[r2SCAN, from the Fermi surface] Cr3Si-type Nb3Sb: mean plasma frequency = 2.37 eV
[Meep, on r2SCAN with the gap of HSE06] orthorhombic CsMnSe3Sm [Cmcm]: wire-grid extinction ratio at 248 nm = 20.8 dB, wire-grid transmittance at 248 nm = 53 %
[r2SCAN] WGe2 [P6222]: formation energy = 0.2 eV/atom
[r2SCAN] monoclinic Bi4CaO9 [P2/c]: net magnetic moment = 0.0 μB/atom
[r2SCAN] cubic Ga2Pd [Fm-3m] (remark: without scattering by electrons; metallic, and in good metals electrons carry most of the heat; the lattice part leaves out scattering by electrons, so may be too high): electronic thermal conductivity by Wiedemann Franz at 300 K = 57.00 W/(m K), lattice thermal conductivity along a at 300 K by the Boltzmann equation in r2SCAN = 1.77 W/(m K), lattice thermal conductivity along b at 300 K by the Boltzmann equation in r2SCAN = 1.77 W/(m K), lattice thermal conductivity along c at 300 K by the Boltzmann equation in r2SCAN = 1.77 W/(m K), mean lattice thermal conductivity with one isotope of each element at 300 K by the Boltzmann equation in r2SCAN = 1.78 W/(m K), lattice thermal conductivity in its best direction at 300 K by the Boltzmann equation in r2SCAN = 1.77 W/(m K)
[r2SCAN] tetragonal AsLa2Pt8 [P4/mmm]: theoretical band gap = 0.0 eV
[LDA] tetragonal Bi3In5 [I4/mcm], (101) slab (remark: perhaps lowered by a distortion): surface energy = 0.5 J/m2
[r2SCAN+rVV10] rhombohedral Pd2Y3 [R-3]: net magnetic moment = 0.0 μB/atom
[r2SCAN] tetragonal MgS3Sc2 [I4/mmm]: volume = 18 Å³/atom
[r2SCAN+rVV10] μ-Fe6Ta7: density = 13.95 g/cm³, energy above competing phases = -5 meV/atom, cohesive energy = 6.82 eV/atom, states at Fermi level = 0.74 per eV per atom
[r2SCANh] rhombohedral B2BaO6Sn [R-3]: formation energy = -2.6 eV/atom
[r2SCAN] tetragonal ClSbSr2 [I4_1/amd]: electronic permittivity by r2SCAN = 5.80